Simulation summary

We ran DFT (PBE) on Ti<sub>2</sub>Mo<sub>3</sub>Co<sub>3</sub> in Amm2, #38 and found that its density of states N(E) averaged over approximately E<sub>F</sub> ± 0.2 eV is 1.365 states/eV per atom.
We ran PBE+rVV10L on CSiO<sub>4</sub> in F-43m, #216 and found that its conduction-band effective mass is 0.64 m₀.
We ran DFT (PBE) on NbW<sub>2</sub>MoSe<sub>8</sub> in Pmm2, #25 (+1.5% (010) biaxial strain) (remark: doubtful: the average over energy may be far from the value at the Fermi level itself, and can even change the other way) and found that its density of states N(E) averaged over approximately E<sub>F</sub> ± 0.4 eV is 0.251 states/eV per atom.
When Dy<sub>6</sub>AuCd in Pm-3, #200 (pressure: 6 GPa) is calculated with MACE-MPA-0 (machine-learned potential), the mean atomic volume is 25.1 Å³/atom.